DFT results

PBE run on ordered Zn0.5Cd0.5TiCSe (Pmm2, #25), 1 + 1 superlattice finished: volume per atom = 18.9 Å³/atom
PBE+D3 run on BiSbTe3, nanosheet, two layers, turned 180°, Te over a deeper Te finished: computed direct band gap = 0.551 eV
LDA run on AlCTi2 MAX phase (P63/mmc, #194) finished: volume per atom = 13.2 Å³/atom
GW (G0W0@PBE) run on BiO3Sc (R3m, #160) finished: computed E_gap = 3.84 eV
r2SCAN run on GaSiSr (Pmna, #53), 2 + 2 superlattice finished: volume per atom = 23.8 Å³/atom
r2SCAN run on BaPbHf2O6 (P4/mmm) finished: volume per atom = 14.2 Å³/atom
r2SCAN+rVV10 run on MoTe2, nanosheet, two layers, parallel, Te over Te finished: electron affinity = 3.91 eV
PBE run on SSeW, nanosheet, two layers, parallel, Se over W (remark: doubtful) finished: E_vac − E_VBM = 5.67 eV